formula  space group  system  functional  remark  result  expt.
Fe4USi4  I4/m  -  PBEsol+SOC  not the ground state  density of states within about 0.2 eV of the Fermi level 1.278 states/eV per atom; largest spin moment on one atom 1.049 μB; largest orbital moment on one atom, in size 0.873 μB  -
Sn6AgPd  R-3  -  DFT-PBEsol  -  lowest optical phonon at the zone centre (negative if imaginary) 28.17 cm⁻¹  -
In2Ru  I4/mcm  on the lattice of RuSn2  PET-MAD-S 1.6 (machine-learned potential)  doubtful  bulk modulus 162 GPa  -
Cu2Al5  I4/mmm  -  DFT-PBEsol  -  density of states within about 0.2 eV of the Fermi level 0.378 states/eV per atom  -
Au2Pd6V  C2/m  -  DFT-r2SCAN  -  density of states within about 0.2 eV of the Fermi level 0.798 states/eV per atom; spin polarisation near the Fermi level 33.67 %; largest spin moment on one atom 1.909 μB  -
Ir6MoTa  P-6m2  -  OFR2  doubtful: it includes the strain energy of another functional's geometry  formation energy -0.53 eV/atom  -
dicopper selenide (Cu2Se)  P-3m1  -  DFT-r2SCAN  -  density 7.292 g/cm³; mean distance to the nearest neighbour 2.496 Å; lattice constant a 3.796 Å; lattice constant c 3.761 Å; mean distance from the Cu site to its 6 nearest neighbours 2.541 Å  Cu2Se (cubic, Fm-3m): density = 6.749 g/cm³ (303 K)
RuNbLiSi  F-43m  -  DFT-r2SCAN  without LO-TO splitting  highest zone-center phonon frequency 474 cm-1  -
InGaAsSb  P3m1  -  DFT-PBEsol  -  lattice constant a 4.297 Å; lattice constant c 7.085 Å; density 5.587 g/cm³; mean distance to the nearest neighbour 2.552 Å  -
BiSc2SbSe6  Cm  -  r2SCAN+D3(BJ)  -  formation energy -1.14 eV/atom  -
LiAgGa2Sn2Se8  Imm2  -  AM05  doubtful: it includes the strain energy of another functional's geometry  formation energy -0.48 eV/atom  -
Ga4Mn2Sc  I4/mmm  -  MACE-MPA-0 (machine-learned potential)  without LO-TO splitting  highest zone-center phonon frequency 277 cm-1  -
NiCu3PdSc  R3m  -  DFT-PBEsol  -  volume 13.0 Å³/atom  -
MgPd6In  P4/mmm  -  rev-vdW-DF2  -  volume 15.9 Å³/atom  -
ordered Hf0.8Zr0.2S1.2Se0.8  P3m1  at 1 GPa  HSE06+D3  -  change in volume -3.995 %  -
ZnSiO3  R-3c  -  TASK  -  calculated band gap 5.67 eV  -
HgCu2GeSeTe3  Cm  -  DFT-PBEsol  -  density of states within about 0.2 eV of the Fermi level 0.075 states/eV per atom  -
MnS6F2  C2/m  -1.2% biaxial strain in the (010) plane  rev-vdW-DF2  -  largest spin moment on one atom 4.448 μB; energy relative to the unstrained cell 1.727 meV/atom; mean in-plane stress, positive in tension -1.088 GPa  -
Ir3TiAl4  P2/m  -  DFT-r2SCAN  -  formation energy -0.83 eV/atom  -
Sn2VTiS8  P-3m1  -2.4% biaxial strain in the (0001) plane  HSE06+D3(BJ)  -  largest spin moment on one atom 1.168 μB  -
HfBa2Se4  P2_1/m  -  DFT-r2SCAN  doubtful  hole mass (harmonic mean over directions) 1.381 m_e  -
Fe3TiHfP2  R3m  -  DFT-PBEsol  doubtful  mean electron effective mass 2.22 m_e  -
36H-carborundum  P3m1  +4.5% uniaxial strain along [0001]  DFT-r2SCAN  -  mean electron effective mass 0.57 m_e  unstrained SiC (phase not stated): electron mass = 0.6 m_e (mean value)
gallium mononitride (GaN)  R3m  -  DFT-HSE06  -  calculated smallest direct gap 3.080 eV  GaN (P63mc): band gap = 3.44 eV (direct)
PdO2F  C222_1  on the lattice of NiO2F  DFT-HSE06  -  density of states within about 0.2 eV of the Fermi level 0.258 states/eV per atom  -
Ni2CrMg5O8  P4/mmm  -  DFT-PBEsol  -  elastic Debye temperature 699.6 K  -
CoFe3Si4  R3  +3.6% biaxial strain in the (0001) plane, other dimensions held  DFT-PBEsol  -  density of states within about 0.2 eV of the Fermi level 0.696 states/eV per atom; spin polarisation near the Fermi level -35.00 %; largest spin moment on one atom 0.948 μB; energy relative to the unstrained cell 40.30 meV/atom; mean in-plane stress, positive in tension 15.61 GPa  -
AuNi6Pt  P4/mmm  -0.75% biaxial strain in the (001) plane  PBEsol+DMFT  -  calculated band gap 0.00 eV  -
NiLa2P  Pnma  -  HSE12  -  density of states within about 0.4 eV of the Fermi level 0.481 states/eV per atom  -
ordered Nb2MoSi1.5Ge0.5  Immm  -  DFT-HSE06  doubtful: it includes the strain energy of another functional's geometry  energy relative to the Amm2 order -0.690 meV/atom  -
TaNbMoS6  Cm  -  DFT (LDA)  -  volume 18.0 Å³/atom  -
gamma-dinickel orthosilicate  -  +2% biaxial strain in the (001) plane  DFT-PBEsol  doubtful  mean electron effective mass 1.02 m_e  -